DFT (PBEsol) gives Zr4VGe3 [I4/mcm] an electronic DOS in a window of about ±0.4 eV centered on the Fermi energy of 0.724 states/eV per atom.

DFT (PBEsol) gives tetragonal Fe$_7$Rh$_3$PdNi$_3$ [P4mm, no. 99] (on the lattice of Fe7Co3PdNi3) an electronic DOS in a window of about ±0.4 eV centered on the Fermi energy of 1.118 states/eV per atom, a spin polarization near the Fermi level of -13.82 % and a maximum local spin moment of 2.693 μ_B.

r2SCAN+rVV10+SOC gives monoclinic HfTaTeSSe$_2$ [Pm, no. 6] (+2.4% biaxial strain in the (001) plane) an electronic DOS in a window of about ±0.4 eV centered on the Fermi energy of 0.475 states/eV per atom.

r2SCAN meta-GGA predicts that trigonal Ru$_6$Rh$_4$CuNi [P3m1, no. 156] has an electronic DOS in a window of about ±0.4 eV centered on the Fermi energy of 1.097 states/eV per atom.

N12 predicts that orthorhombic Co$_6$AgRu$_2$Al$_6$ [Fmmm, no. 69] has an electronic DOS in a window of about ±0.4 eV centered on the Fermi energy of 0.794 states/eV per atom, a spin polarization near the Fermi level of -56.03 % and a maximum local spin moment of 1.236 μ_B.

r2SCAN+SOC predicts that tetragonal Pd$_9$AgBi$_2$ [P4/mmm, no. 123] has an electronic DOS in a window of about ±0.4 eV centered on the Fermi energy of 0.617 states/eV per atom.

MS-PBEl gives orthorhombic SrAuIn [Pnma, no. 62] (+1.5% biaxial strain in the (001) plane) an electronic DOS in a window of about ±0.4 eV centered on the Fermi energy of 0.492 states/eV per atom.

rev-vdW-DF2 predicts that monoclinic HfZr$_2$NbTe$_8$ [C2/m, no. 12] has an electronic DOS in a window of about ±0.4 eV centered on the Fermi energy of 0.478 states/eV per atom.

DFT (PBEsol) predicts that cubic W$_4$Ta$_3$Mo$_9$ [Pm$\bar{3}$m, no. 221] (+2.4% biaxial strain in the (110) plane) has an electronic DOS in a window of about ±0.4 eV centered on the Fermi energy of 0.478 states/eV per atom, a strain energy of 23.02 meV atom⁻¹ and a ⟨σ$_∥$⟩ (tension positive) of 9.828 GPa.

r2SCAN meta-GGA gives tetragonal HfTaMn$_2$ [P4/mmm, no. 123] an electronic DOS in a window of about ±0.4 eV centered on the Fermi energy of 0.731 states/eV per atom, a spin polarization near the Fermi level of -43.99 % and a maximum local spin moment of 0.466 μ_B.

DFT (PBEsol) gives trigonal HfWSi$_2$C$_4$ [P3m1, no. 156] (P3m1 order with 30% unlike pairs) an electronic DOS in a window of about ±0.4 eV centered on the Fermi energy of 0.325 states/eV per atom and a relative energy vs. the P3m1 ordering with 20% heteroatomic pairs of 33.69 meV atom⁻¹.

HSE12s predicts that trigonal HfMo$_3$S$_6$Te$_2$ [P3m1, no. 156] has an electronic DOS in a window of about ±0.4 eV centered on the Fermi energy of 0.123 states/eV per atom.